{"compound": "Mo2IrNi", "space_group": "Pmm2, no. 25", "method": "r²SCAN", "ΔHf [eV per atom]": -0.2}